Calculated properties

compound; space group; case; theory; remark; result
α-quartz SiO2; P3221; Zr on Si's site next to interstitial O, charge -1, C1 symmetry, atom: the defect's O, with 1 Si, 1 O and 1 Zr as neighbours; HSE06 at r2SCAN's lattice; -; highest single-atom vibrational wavenumber with all other atoms frozen 551 cm⁻¹
monoclinic ZrO2; P21/c; Al on Zr's site next to C on O's site, charge +3, at a 3-fold site of O, C1 symmetry, atom: the defect's Al, with 4 O and 1 C as neighbours; r²SCAN; -; "highest single-atom vibrational wavenumber with all other atoms frozen 569 cm⁻¹; second-highest vibrational wavenumber from the single-atom partial Hessian (all other atoms frozen) 450 cm⁻¹; ν̃_E (softest axis, all other atoms fixed) 398 cm⁻¹"
gallium nitride; -; nearest-neighbor N_i–N_i pair, charge +2, Cs symmetry, atom: one of the defect's two N, with 2 N and 1 Ga as neighbours; r²SCAN; the defect has a further local mode, which wasn't calculated; "highest single-atom vibrational wavenumber with all other atoms frozen 1085 cm⁻¹; second-highest vibrational wavenumber from the single-atom partial Hessian (all other atoms frozen) 972 cm⁻¹; ν̃_E (softest axis, all other atoms fixed) 426 cm⁻¹"
silicon; -; nearest-neighbor v_Si–H_i pair, charge 0, Cs symmetry, atom: the defect's H, with 1 Si as neighbours; r²SCAN; -; "highest single-atom vibrational wavenumber with all other atoms frozen 2126 cm⁻¹; second-highest vibrational wavenumber from the single-atom partial Hessian (all other atoms frozen) 584 cm⁻¹; ν̃_E (softest axis, all other atoms fixed) 555 cm⁻¹"
monoclinic HfO2; P21/c; Si on Hf's site next to interstitial F, charge -1, C1 symmetry, atom: the defect's Si, with 1 F, 3 O and 1 Hf as neighbours; r²SCAN; -; "highest single-atom vibrational wavenumber with all other atoms frozen 786 cm⁻¹; second-highest vibrational wavenumber from the single-atom partial Hessian (all other atoms frozen) 717 cm⁻¹; ν̃_E (softest axis, all other atoms fixed) 637 cm⁻¹"
4H-SiC; P63mc; Be on Si's site next to interstitial H, 4H polytype, charge -1, nearly C3v symmetry, atom: the defect's Be, with 1 H and 3 C as neighbours; r²SCAN; -; "highest single-atom vibrational wavenumber with all other atoms frozen 647 cm⁻¹; second-highest vibrational wavenumber from the single-atom partial Hessian (all other atoms frozen) 639 cm⁻¹; ν̃_E (softest axis, all other atoms fixed) 563 cm⁻¹"
corundum (alumina); -; nearest-neighbor C_Al–Y_Al pair, charge +1, C1 symmetry, atom: the defect's C, with 3 O as neighbours; r²SCAN; -; "highest single-atom vibrational wavenumber with all other atoms frozen 1255 cm⁻¹; second-highest vibrational wavenumber from the single-atom partial Hessian (all other atoms frozen) 1239 cm⁻¹; ν̃_E (softest axis, all other atoms fixed) 716 cm⁻¹"
IGZO; P2/m; point defect N_O, Ga and Zn ordered in rows, charge -1, Cs symmetry, atom: the defect's N, with 2 Ga and 2 Zn as neighbours; r²SCAN; -; "highest single-atom vibrational wavenumber with all other atoms frozen 715 cm⁻¹; second-highest vibrational wavenumber from the single-atom partial Hessian (all other atoms frozen) 651 cm⁻¹; ν̃_E (softest axis, all other atoms fixed) 466 cm⁻¹"
bixbyite indium oxide; -; nearest-neighbor C_O–Mo_In pair, charge +1, C1 symmetry, atom: the defect's C, with 1 Mo, 3 In and 2 O as neighbours; r²SCAN; -; "highest single-atom vibrational wavenumber with all other atoms frozen 944 cm⁻¹; second-highest vibrational wavenumber from the single-atom partial Hessian (all other atoms frozen) 444 cm⁻¹; ν̃_E (softest axis, all other atoms fixed) 402 cm⁻¹"
β-silicon nitride; P63/m; point defect Si_N, charge -1, C1 but nearly Cs symmetry, atom: the defect's Si, with 3 Si as neighbours; HSE06 at r2SCAN's lattice; -; highest single-atom vibrational wavenumber with all other atoms frozen 549 cm⁻¹
anatase titanium dioxide; -; nearest-neighbor F_O–H_i pair, charge +2, C1 but nearly Cs symmetry, atom: the defect's H, with 1 O as neighbours; r²SCAN; the defect's name may not fit its relaxed structure; "highest single-atom vibrational wavenumber with all other atoms frozen 3471 cm⁻¹; second-highest vibrational wavenumber from the single-atom partial Hessian (all other atoms frozen) 901 cm⁻¹; ν̃_E (softest axis, all other atoms fixed) 739 cm⁻¹"
2H-MoS2; P63/mmc; N on S's site next to Nb on Mo's site, 2H polytype, at the measured lattice, charge 0, Cs symmetry, atom: the defect's N, with 2 Mo and 1 Nb as neighbours; r²SCAN; -; "highest single-atom vibrational wavenumber with all other atoms frozen 578 cm⁻¹; second-highest vibrational wavenumber from the single-atom partial Hessian (all other atoms frozen) 563 cm⁻¹; ν̃_E (softest axis, all other atoms fixed) 533 cm⁻¹"
β-gallium oxide; C2/m; nearest-neighbor N_O–H_i pair, charge 0, at a 3-fold site of O, Cs symmetry, atom: the defect's N, with 1 H and 3 Ga as neighbours; r²SCAN; -; "highest single-atom vibrational wavenumber with all other atoms frozen 920 cm⁻¹; second-highest vibrational wavenumber from the single-atom partial Hessian (all other atoms frozen) 728 cm⁻¹; ν̃_E (softest axis, all other atoms fixed) 712 cm⁻¹"
sinoite (disilicon dinitride oxide); -; nearest-neighbor P_Si–H_i pair, charge -2, C1 symmetry, atom: the defect's H, with 1 N as neighbours; r²SCAN; may depend on the cell's size and k-points; "highest single-atom vibrational wavenumber with all other atoms frozen 2449 cm⁻¹; second-highest vibrational wavenumber from the single-atom partial Hessian (all other atoms frozen) 1307 cm⁻¹; ν̃_E (softest axis, all other atoms fixed) 937 cm⁻¹"
CuAu-I ordered In0.5Ga0.5As; -; nearest-neighbor Si_Ga–H_i pair, In and Ga in alternate (001) planes (the real alloy is mostly random), charge 0, Cs symmetry, atom: the defect's Si, with 1 H and 4 As as neighbours; r²SCAN; -; "highest single-atom vibrational wavenumber with all other atoms frozen 374 cm⁻¹; second-highest vibrational wavenumber from the single-atom partial Hessian (all other atoms frozen) 353 cm⁻¹; ν̃_E (softest axis, all other atoms fixed) 346 cm⁻¹"
diamond (carbon); -; nearest-neighbor Be_C–H_i pair, charge -1, Cs symmetry, atom: the defect's Be, with 1 H and 4 C as neighbours; r²SCAN; -; "highest single-atom vibrational wavenumber with all other atoms frozen 1125 cm⁻¹; second-highest vibrational wavenumber from the single-atom partial Hessian (all other atoms frozen) 1103 cm⁻¹; ν̃_E (softest axis, all other atoms fixed) 690 cm⁻¹"
ordered Hf0.5Zr0.5O2; Pc; nearest-neighbor F_O–H_i pair, polar orthorhombic phase, Hf and Zr in alternate (001) planes, charge -2, at a 3-fold site of O, C1 symmetry, atom: the defect's H, with 2 Zr, 1 Hf, 3 O and 1 F as neighbours; r²SCAN; -; "highest single-atom vibrational wavenumber with all other atoms frozen 1697 cm⁻¹; second-highest vibrational wavenumber from the single-atom partial Hessian (all other atoms frozen) 1274 cm⁻¹; ν̃_E (softest axis, all other atoms fixed) 809 cm⁻¹"